{"compound": "monoclinic K₂MgAu₉", "space_group": "#10", "system": "(001) surface", "method": "RPBE", "remark": "on the KAu side of (001), next to Au and K", "activation barrier E_a for O₂(ads) dissociation calculated with the RPBE functional [eV]": 0.34, "O₂ dissociation TS energy (RPBE) [eV]": -0.45, "RPBE dissociative adsorption energy of O₂ (adjacent fragments) [eV]": -1.65}